Calculated properties

When Zn₂Ge₂As₃P (C2, monoclinic) is calculated with r²SCAN, the largest Pockels coefficient is 4.26 pm/V, the largest n3r is 192 pm/V and the largest n3r over the permittivity along the field is 13.4 pm/V. We ran HSE06 + SOC on valence-band holes in CaB₅O₇F₃ (Cmc2₁, orthorhombic) and found that its Seebeck coefficient at 600 K (doping 1e+18 per cm³) is 764 μV/K, its Seebeck coefficient at 600 K (doping 1e+19 per cm³) is 566 μV/K, its Seebeck coefficient at 600 K (doping 1e+20 per cm³) is 368 μV/K and its Seebeck coefficient at 600 K (doping 1e+21 per cm³) is 179 μV/K. When CoSb₃ (cobalt triantimonide) (Im3̄, cubic) is calculated with r²SCAN, the mean on site force constant (Co) is 204 N/m and the mean on site force constant (Sb) is 148 N/m. We ran HSE on KLaS₂ (potassium lanthanum sulfide) (R3̄m, rhombohedral) and found that its electronic permittivity is 4.26, its refractive index is 2.06, its birefringence is 0.241, its reflectance below the gap is 0.121 and its electronic polarisability is 14.3 Å³ per formula unit. We ran HSE06 + SOC on conduction-band electrons in clinopyroxene-type lithium metavanadate (remark: The electrons are so heavy that they may hop rather than move in bands, which the calculation assumes) and found that its Seebeck coefficient at 600 K (doping 1e+18 per cm³) is -802 μV/K, its Seebeck coefficient at 600 K (doping 1e+19 per cm³) is -604 μV/K, its Seebeck coefficient at 600 K (doping 1e+20 per cm³) is -406 μV/K and its Seebeck coefficient at 600 K (doping 1e+21 per cm³) is -211 μV/K. When ZnSr₂As₂ (Cmc2₁, orthorhombic) is calculated with r²SCAN and r²SCAN+rVV10, the highest polar longitudinal frequency is 223 cm-1. We ran r²SCAN + SOC on electrons in Si3C (P-4m2) (remark: The undoped crystal's own electrons and holes change the coefficient by 10 μV/K or more up to 10²⁰ per cm³ at 300 K, up to 10²⁰ at 600 K and up to 10²¹ at 900 K, and the second set's often at heavier doping and lower temperature too. Those values, of which some even have their sign reversed, hang on the overlap, and on giving electrons and holes the same relaxation time. r2SCAN can close a real gap. HSE06 gives these bands no gap) and found that its Seebeck coefficient at 600 K (doping 1e+18 per cm³) is 34 μV/K, its Seebeck coefficient at 600 K (doping 1e+19 per cm³) is 33 μV/K, its Seebeck coefficient at 600 K (doping 1e+20 per cm³) is 21 μV/K and its Seebeck coefficient at 600 K (doping 1e+21 per cm³) is -38 μV/K. When Cs₅GeAs₃ (Pnma, orthorhombic) (at a temperature of 300 K) is calculated with r²SCAN+rVV10, the frequency below which heat is carried (50%) is 18 cm-1 and the frequency below which heat is carried (90%) is 71 cm-1. We ran r²SCAN on Ti₅Se₄ (I4/m, tetragonal) and found that its percent change of axes for 1 percent of volume (a) is 0.32 and its percent change of axes for 1 percent of volume (c) is 0.37. When BaTlAsS₄ (P2₁/m, monoclinic) is calculated with r²SCAN+rVV10, the rms displacement at 298 K (Tl, a) is 0.177 Å, the rms displacement at 298 K (Tl, b) is 0.213 Å, the rms displacement at 298 K (Tl, c) is 0.158 Å, the rms displacement at 298 K (Ba, a) is 0.133 Å, the rms displacement at 298 K (Ba, b) is 0.132 Å and the rms displacement at 298 K (Ba, c) is 0.137 Å. When valence-band holes in defect chalcopyrite zinc gallium telluride is calculated with r²SCAN + SOC, the Seebeck coefficient at 300 K (doping 1e+18 per cm³) is 439 μV/K, the Seebeck coefficient at 300 K (doping 1e+19 per cm³) is 257 μV/K, the Seebeck coefficient at 300 K (doping 1e+20 per cm³) is 111 μV/K and the Seebeck coefficient at 300 K (doping 1e+21 per cm³) is 34 μV/K. When tolbachite (copper dichloride) (C2/m, monoclinic) is calculated with r²SCAN+rVV10, the highest phonon frequency is 326 cm-1, the mean phonon frequency is 177 cm-1, the Debye temperature of the mean phonon frequency is 340 K, the widest phonon gap is 38 cm-1, the zero point energy is 32.9 meV/atom and the isochoric specific heat at 298 K is 0.516 J/(g K).